With PET-OMat-S (machine-learned potential), we obtain for ZrRhP (Pnma, #62) an atomic volume of 15.4 Å3/atom.
Calculations on C6H2F4O2 (P21/c) (+3% biaxial strain in the (010) plane, other dimensions held) with HSE06+D3(BJ) yield a computed bandgap of 4.30 eV.
Calculations on Hf2TiSe6 (R-3, #148) (at the lattice parameters of Hf2ZrSe6) with evGW0@r2SCAN yield a computed bandgap of 1.46 eV.
With PET-OMat-S (machine-learned potential), we obtain for HfMnRhCo (F-43m) an atomic volume of 14.9 Å3/atom.
Calculations on ZnAl2SnN4 (Pm, #6) with PET-MAD-S 1.6 (machine-learned potential) yield an atomic volume of 11.9 Å3/atom.
Calculations on La3FeO6 (Cmc2_1, #36) (ferromagnetic) with optB88-vdW yield a maximum atom-resolved spin moment of 3.825 Bohr magnetons.
Calculations on Ti2NbVO8 (P2/m) with DFT-PBEsol yield an atomic volume of 10.6 Å3/atom.
Calculations on cubic double perovskite Ba2BiTaO6 with DFT-r2SCAN yield an atomic volume of 16.0 Å3/atom.